First-principles data

Formula; Symmetry; Method; Result
YCuSn; P63mc; PBEsol; ρ(300 K) 21.8 uOhm cm
P1 S1 Y1; P2_1/m; r²SCAN+rVV10; magnetic moment per atom 0.00 μB/atom